GaMgPt2 [No. 123] | DFT (PBEsol) | electronic DOS in a window of about ±0.2 eV centered on the Fermi energy: 0.272 states/eV per atom | average band velocity magnitude at EF: 7.887 10⁵ m/s | G_VRH: 58.46 GPa | aggregate Young's modulus Y (VRH): 156.2 GPa | elastic constant C11: 236.3 GPa | elastic constant C12: 91.41 GPa